Calculated properties

In7Pb5 (Pmm2) (+0.75% biaxial strain in the (001) plane) was studied in PET-MAD-S 1.6 (machine-learned potential), where its E_strain equals 0.175 meV/atom and its direction-averaged in-plane stress σip (positive for tension) equals 0.140 GPa.
Within DFT-r2SCAN, Au2 Sn3 (P6₃/mmc, No. 194) is found to have an E_f of -0.1 eV/atom.
Within DFT-r2SCAN, La3 Ru1 Sn1 (Fmmm, No. 69) (cell parameters taken from La₃RuGa) is found to have an electronic density of states near the Fermi level (within about 0.2 eV) of 0.893 states/eV per atom.
Within DFT-PBEsol, Au2Cu3NiGa2 (Amm2) is found to have a compression modulus of 158 GPa.
Within DFT-HSE06, Hf3 S4 Te4 V1 (P3m1, No. 156) (shear strain of +2.4% between the [112̄0] and [0001] directions) is found to have an electronic density of states near the Fermi level (within about 0.4 eV) of 0.172 states/eV per atom, a spin polarization near the Fermi level of 19.30 % and a largest local spin magnetic moment μ_spin of 1.945 Bohr magnetons.
Xe (xenon) (P6₃/mmc, No. 194) (under an applied pressure of 4 GPa) was studied in PBEsol+D3(BJ), where its volume equals 38 Å3/atom.
Within DFT-HSE06, SiGe4C3 (I-42m) (+1.5% biaxial strain in the (100) plane) is found to have a c of 9.722 Å, a mass density of 5.171 g/cm^3, an average nearest-neighbor distance of 2.058 Å, a minimum first-shell coordination distance d_min of Ge of 2.013 Å, a longest Ge–neighbour distance in the first coordination sphere of 2.291 Å and a strain perpendicular to the (100) plane of -1.017 %.
Ag1 Eu1 Ga3 (I4mm, No. 107) was studied in PET-OMat-S (machine-learned potential) (remark: not the ground state), where its compression modulus equals 53 GPa.
Within DFT-HSE06, Cd1 Co1 O2 (P4/nmm, No. 129) (remark: not the ground state) is found to have an electronic density of states near the Fermi level (within about 0.2 eV) of 0.185 states/eV per atom, a spin polarization near the Fermi level of -94.09 % and a largest local spin magnetic moment μ_spin of 2.584 Bohr magnetons.
Within MACE-MPA-0 (machine-learned potential), Hf1 O2 Ti1 Zr2 (Cm, No. 8) is found to have a Hill-averaged shear modulus GH of 74.68 GPa, a Young's modulus E in the Hill approximation of 196.4 GPa, a highest zone-center phonon frequency of the computed cell of 375.9 cm^-1, an energy difference ΔE with respect to the Pm arrangement having 46% dissimilar-atom pairs of -0.206 meV/atom, a ν (Hill average) of 0.315 and a speed of sound (longitudinal, polycrystalline) of 5.838 km/s.
Within r2SCAN0, GeSiO4 (I41md) (+3% biaxial strain in the (001) plane) is found to have a calculated direct gap Eg,dir of 6.216 eV.
C4H5N3Se (P-1) (at 3 GPa) was studied in r2SCAN+D3(BJ), where its volume equals 9 Å3/atom.
Within DFT-PBEsol, Mo1 Sb2 (Pnnm, No. 58) (cell parameters taken from CrSb₂) is found to have an electronic density of states near the Fermi level (within about 0.4 eV) of 0.780 states/eV per atom.
Within DFT-r2SCAN, Ir2 Pb1 (Pnma, No. 62) is found to have a calculated bandgap energy of 0.0 eV.
Mo2 Se8 Ti1 V1 (Pmm2, No. 25) was studied in rVV10, where its volume equals 21 Å3/atom.
Within DFT-HSE06, GdCoGe3 (I4mm) is found to have a calculated bandgap energy of 0.0 eV.
Within WC, Al4 Co1 Cu1 W2 (R3̄m, No. 166) is found to have a calculated bandgap energy of 0.0 eV.
NiRu6Al (P4/mmm) (on the lattice of NiCu6Al) was studied in DFT-PBEsol, where its C33 equals 639.7 GPa, its C44 equals 262.3 GPa, its ν (Hill average) equals 0.353, its speed of sound (longitudinal, polycrystalline) equals 7.665 km/s, its aggregate shear-wave velocity VS equals 3.653 km/s and its elastic Debye temperature θD equals 542.4 K.
Fe1 Ni12 Pt3 (P4/mmm, No. 123) was studied in DFT-r2SCAN, where its volume equals 12 Å3/atom.
Within r2SCAN+rVV10, Hg1 Pb1 Se2 (Amm2, No. 38) (under an applied pressure of 4 GPa) is found to have a unit-cell edge length a of 4.331 Å, a b-axis lattice constant of 3.902 Å, a c of 11.49 Å, a mass density of 9.679 g/cm^3, an average nearest-neighbor distance of 2.805 Å and a minimum first-shell coordination distance d_min of Se of 2.690 Å.
Within DFT-r2SCAN, Cr1 Cs1 Te2 (R3m, No. 160) (-1% (0001) biaxial strain) is found to have a directionally averaged hole effective mass (harmonic mean) of 0.672 mₑ, a largest local spin magnetic moment μ_spin of 3.379 Bohr magnetons, an E_strain of 1.521 meV/atom and a direction-averaged in-plane stress σip (positive for tension) of -0.722 GPa.
Within r2SCAN+D3(BJ), S8 W2 Zr1 (P3̄m1, No. 164) is found to have a volume of 25 Å3/atom.
Co6 Ni1 Pt1 (C2/m, No. 12) was studied in DFT-PBEsol, where its net magnetization equals 1.4 μ_B/atom.
Al2 B2 Mn3 (Cmmm, No. 65) (ferromagnetic (100) sheets with alternating magnetization) was studied in DFT-PBEsol, where its electronic density of states near the Fermi level (within about 0.4 eV) equals 0.686 states/eV per atom, its largest local spin magnetic moment μ_spin equals 1.693 Bohr magnetons and its energy referenced to the solution from a ferromagnetic initial guess equals 1.72 meV per Mn atom.